Calculated properties

At the CCSD(T)//ωB97X-D3(BJ) level, the GeH + O⁻ channel of DEA to gaseous Ge(O)H (remark: not checked against measurements) shows a thermodynamic threshold (T = 0 K) of 3.18 eV.